First-principles data

ScNiRb₂F₆ in I4/mmm, no. 139
functional: r²SCAN+U
ΔE_f: -3.16 eV per atom

CaNa₂As in P4/nmm, no. 129
functional: r²SCAN+rVV10
ΔE_f: -0.68 eV per atom

Mn₅Li₄O₁₁ in P1̄, no. 2
functional: r²SCAN+U
ΔE_f: -2.04 eV per atom

Mn₂LaN₂ in I4/mmm, no. 139
functional: r2SCAN meta-GGA
ΔE_f: -0.66 eV per atom

BiTlTi₆ in Pm3̄, no. 200
functional: DFT (PBEsol)
ΔE_f: -0.12 eV per atom

hexagonal barium iodide
functional: r2SCAN meta-GGA
ΔE_f: -2.09 eV per atom
expt.: BaI2 (PbCl2 type, Pnma): formation enthalpy -605 kJ/mol

matlockite-type europium fluorobromide
functional: r2SCAN meta-GGA
ΔE_f: -3.28 eV per atom

NiCoO2 in R-3m
functional: r2SCAN meta-GGA
ΔE_f: -1.12 eV per atom